## Rh2SnSiS2 (P21), 2 + 2 superlattice
r2SCAN results
mean Sn–neighbor distance (4 nearest neighbors): 2.569 Å
mean Si–neighbor distance (4 nearest neighbors): 2.468 Å

## LaAuCuGaSn (Pma2), 2 + 2 superlattice
PBEsol results
mean Sn–neighbor distance (4 nearest neighbors): 2.660 Å

## SnPbSb2O4ICl (Amm2), 1:1 superlattice
HSE06 results
mean Sn–neighbor distance (4 nearest neighbors): 2.350 Å

## magnesium tin nitride (Cm)
HSE06 results
mean Sn–neighbor distance (4 nearest neighbors): 2.071 Å

## SnGeSi2C2 (Pmm2), 2 + 2 superlattice
r2SCAN results
mean Sn–neighbor distance (4 nearest neighbors): 2.355 Å